Computed values

FeCo$_{7}$ in P$\bar{6}$m2, hexagonal
functional: EAM (force field)
B$_{0}$: 180 GPa

CsCl-type CoSi in Pm-3m, Ti substituting for Co, 25% Ti
functional: PBEsol+DMFT
maximum dynamically screened moment of a d shell in the paramagnetic state: 0.230 μB
max. instantaneous d moment: 1.668 μB

Ga$_{4}$N$_{2}$PSb in Amm2, orthorhombic
functional: r2SCAN
unit-cell parameter a: 3.515 Å
cell parameter along the b axis: 7.447 Å
lattice parameter c: 10.52 Å
D$_{calc}$: 5.543 g/cm3
average distance from each atom to its closest neighbor: 2.142 Å
mean nearest-neighbour (NN) distance of gallium for a coordination number of 2: 2.069 Å

Pd$_{3}$Ag$_{5}$ in Cmmm, orthorhombic, $\mathrm{In_{Ag}}$ defect (site 2 of 3), 1 in every 20 substituted
functional: MS-PBEl
average DOS within approximately ±0.4 eV of the Fermi level: 0.390 states/eV per atom

Ba$_{3}$Pt$_{4}$Sn$_{4}$ in I$\bar{4}$3m, cubic
functional: PBEsol
B$_{0}$: 76 GPa

ordered FeSbSe$_{0.5}$S$_{0.5}$ in P$\bar{1}$, triclinic
functional: WC
remark: doubtful: it includes the strain energy of another functional's geometry
enthalpy of formation: -0.42 eV atom⁻¹

Cu$_{2}$ZnSnS$_{4}$ in I$\bar{4}$, tetragonal, $\mathrm{Ni_{Zn}}$ defect, 1 in every 4 substituted
functional: PBEsol
remark: doubtful
ΔE$_{sub}$: 1.05 eV

GaNbO$_{4}$ in C2/m, monoclinic
functional: HSE06
calculated largest energy gap near the Fermi level: 5.213 eV
calculated E$_{gap}$ (HOMO-LUMO): 5.213 eV

SrZn$_{2}$Sn$_{2}$ in P2$_{1}$/m, monoclinic, (010) surface plane, thickness t = 9.0 Å
functional: r²SCAN+SOC
average DOS within approximately ±0.2 eV of the Fermi level: 0.304 states/eV per atom

SnO$_{2}$ in P6$_{2}$22, hexagonal
functional: HSE06
calculated bandgap energy: 3.78 eV
experiment: SnO2 (phase not stated): band gap 3.5 eV (approximate value, undoped n-type)

Ga4Al3N7 in R3m
functional: PET-OMat-S (machine-learned potential)
B$_{0}$: 177 GPa

Zn$_{6}$SSe$_{5}$ in Pmm2, orthorhombic, $\mathrm{As_{Se}}$ defect (site 2 of 3), 1 in every 10 substituted
functional: LDA
remark: doubtful: it includes the strain energy of another functional's geometry
ΔE$_{sub}$: 1.99 eV